formula; symmetry; theory; ΔH_f [eV/atom]
CaTi₂Nb₄N₁₀; Cm; r2SCAN; -1.28
Tl₃Ta₃O₁₀; I4₁/amd; r2SCAN; -2.37
KTiOF₃; R3; HSE06; -3.15
Rb₃Pd₉Ge₄Si₂; Imma; r2SCAN; -0.46
AgMnTeO6; C2; r²SCAN+U; -1.17
copper selenophosphate; I4̄2m; HSEsol; -0.28
orthorhombic calcium bismuth tantalate; -; r2SCAN; -2.61
Ca5Zn3Ge4O16; P-1; r2SCAN; -2.39
Sr₂Ag₇Se₆; P3̄1m; r2SCAN; -0.68
InGeF₇; P2₁; r2SCAN; -2.69
Zn₃Ga₂₄N₂₇H₂; R3m; r2SCAN; -0.49
Bi₃AsO₆; P1̄; HSE06+D3; -1.18